Computed values

Sc4MgSnC2 [P-6m2] by r2SCAN meta-GGA => resistivity–mean free path product along the worst axis 779 ×10⁻¹⁶ Ω m²
TiNbZn2 [P4/mmm] by r2SCAN meta-GGA => resistivity–mean free path product along the worst axis 21.4 ×10⁻¹⁶ Ω m²
Mg6PtSn2 [Immm] by r2SCAN meta-GGA => resistivity–mean free path product along the worst axis 21.5 ×10⁻¹⁶ Ω m²
MgGaAl6 [Amm2] by r2SCAN meta-GGA => resistivity–mean free path product along the worst axis 7.42 ×10⁻¹⁶ Ω m²